DFT results

monoclinic SrCa4MgO6 (strontium calcium magnesium oxide) in C2/m; r2SCAN meta-GGA (remark: doubtful); electron effective mass m*: 0.61 mₑ
monoclinic SnGeO4 in C2/m, (001) surface, 14.8-Å-thick slab; HSE06 hybrid DFT; ionization potential (IP): 9.49 eV
orthorhombic TiMo3Te8 (titanium molybdenum telluride) in Pmm2, neutral Va_{Mo} defect (site 2 of 3), 24-atom supercell; r2SCAN+rVV10; average outward displacement of the defect's nearest neighbors: -0.042 Å; maximum atomic displacement in the host lattice: 0.081 Å
Mo3VSe3Te5 in P3m1, neutral V-on-Se antisite (site 1 of 3), 36-atom cell, from the pure elements; r2SCAN+rVV10 (remark: doubtful: it includes the strain energy of another functional's geometry); E_f: 3.11 eV
monoclinic InHBr in C2/m, (110) surface, 12.7-Å-thick slab; sX-LDA (remark: doubtful: the cells may differ in a second way, such as a distortion that only some of them made, so their differences needn't come from the stated change); ionization potential (IP): 5.88 eV
Sr2PdAg intermetallic, thin (110)-oriented layer, ca. 13 Å thick; HSE06 hybrid DFT (remark: doubtful); DOS within ~0.2 eV of E_F: 0.431 states/eV per atom
rhombohedral VSnO2 (vanadium tin oxide) in R-3m; r2SCAN meta-GGA; unit-cell edge length a: 3.070 Å; lattice constant c: 19.86 Å
In9GaSn2 in P4/mmm; SCAN+rVV10; DOS within ~0.4 eV of E_F: 0.456 states/eV per atom
tetragonal ZrV2B2 (zirconium vanadium boride) in I4/mmm, Nb_{V} defect, 1 out of 10; r2SCAN meta-GGA; DOS within ~0.4 eV of E_F: 0.487 states/eV per atom
tetragonal Nb2MnSi2 (niobium manganese silicide) in P4/mbm, Al_{Si} defect, 1 out of 12; r2SCAN meta-GGA (remark: not the ground state); DOS within ~0.4 eV of E_F: 0.393 states/eV per atom; spin polarisation of the electronic states near the Fermi level: 30.76 %; total magnetization of the cell: 17.74 μ_B; highest spin magnetic moment among all atomic sites: 3.483 μ_B
monoclinic In2Al2Ga4Te3SeS4 in Cm; GW (G0W0 from PBEsol); theoretical bandgap: 1.26 eV
monoclinic CaZnAs (calcium zinc arsenide) in C2/m, (001) surface, 12.7-Å-thick slab; HSE06 hybrid DFT; electron affinity (EA): 2.34 eV
Zr2ZnN in Cmcm, (100) surface, 6.5 Å film; HSE06 hybrid DFT (remark: doubtful: the cells may differ in a second way, such as a distortion that only some of them made, so their differences needn't come from the stated change); DOS within ~0.2 eV of E_F: 0.545 states/eV per atom
monoclinic Pt2ZrSe5Te in Cm; r2SCAN+rVV10; theoretical direct band gap: 0.713 eV
monoclinic Y2Pt6Al intermetallic in C2/m; DFT (PBEsol); cell volume per atom: 17.6 Å³/atom
rhombohedral Ca3GeN3 in R-3, C_{N} defect, 1 out of 12; RS-DDH (remark: doubtful: the run may have ended in a false, metastable or unconverged electronic or spin state); theoretical width of the largest electronic gap close to E_F: 0.815 eV; theoretical electronic gap between occupied and empty levels: 0.000 eV; total magnetization of the cell: 0.250 μ_B; highest spin magnetic moment among all atomic sites: 0.064 μ_B
wolframite-type MoMgO4, Si_{Mg} defect, 12.5% Si doping; r2SCAN+D3(BJ)-ATM; total magnetization of the cell: 2 μ_B; highest spin magnetic moment among all atomic sites: 0.424 μ_B
monoclinic Sn4S5SeTe2 in Pm, Cl_{S} defect (site 5 of 5), 1 out of 10; optPBE-vdW (remark: doubtful: it includes the strain energy of another functional's geometry); substitutional energy: -0.60 eV
CaCu7O12 in Im-3, neutral O vacancy, 40-atom cell, from the pure elements; HSE06 hybrid DFT (remark: doubtful: it includes the strain energy of another functional's geometry); E_f: -0.22 eV
β′-MoO3, Mg_{Mo} defect (site 1 of 2), 1 out of 8; DFT (PBEsol) (remark: doubtful: the cell isn't fully relaxed); total magnetization of the cell: 3.146 μ_B; highest spin magnetic moment among all atomic sites: 1.008 μ_B
Ca4YSe5 in I4/m; SevenNet-0 (machine-learned potential); VRH shear modulus G: 26.50 GPa; Young's modulus (Voigt–Reuss–Hill average): 68.15 GPa; elastic tensor component C11: 99.70 GPa; elastic tensor component C12: 32.55 GPa; elastic tensor component C13: 25.36 GPa; elastic tensor component C33: 111.5 GPa
hexagonal Ni3Al intermetallic in P6_3/mmc, neutral Al_{Ni} defect, 24-atom supercell; HSE12 (remark: doubtful); total magnetization of the cell: 8.178 μ_B
Pd15AuSn4 in P4/mmm, neutral Pd-on-Sn antisite (site 2 of 2), 40-atom cell, from the pure elements; PET-MAD-S 1.6 (machine-learned potential); E_f: 1.80 eV
rhombohedral MgRh4Zn3 intermetallic in R-3m, neutral Rh_{Mg} defect, 32-atom supercell; SOGGA11; DOS within ~0.4 eV of E_F: 0.837 states/eV per atom